Simulation summary

reaction Al(N(CH3)2)(CH3)2* → Al(CH3)2* + N(CH3)2* on Mo(110) by optB88-vdW//rev-vdW-DF2 (remark: this method puts whole depositions too far uphill) → ΔrE for separately adsorbed species 0.02 eV
non-crystalline Al2O3 with 7.2 surface OH groups per square nanometer, reaction O-H* + AlMe2(OiPr) → O-AlMe2* + iPrOH (AlMe2(OiPr) = isopropoxodimethylaluminium) at a full inhibitor layer of aniline (bound by aniline + OH* → C6H6N* + H2O; 4.5 per nm²), less one molecule per cell,, in-plane cell area 1.11 nm² by optB88-vdW//r²SCAN+rVV10 (remark: not checked against measurements; one patch of a glass that a learned potential made; the slab has a lower form) → energy change of reaction from isolated reactants to adsorbed products -0.91 eV, net reaction energy with reactants and products at infinite separation 0.21 eV
TiF2* dissociation to TiF* + F* on the Ti5Si3(0001) surface exposing both Si and Ti by RPBE//rev-vdW-DF2 (remark: this method puts whole depositions too far uphill; its magnetic state may differ from rev-vdW-DF2's; the program warned about an electronic state) → ΔrE for separately adsorbed species -0.18 eV
the reaction CH2CO* → CHCO* + H* on W(110) by rev-vdW-DF2 (remark: not checked against measurements) → ΔrE for separately adsorbed species -0.71 eV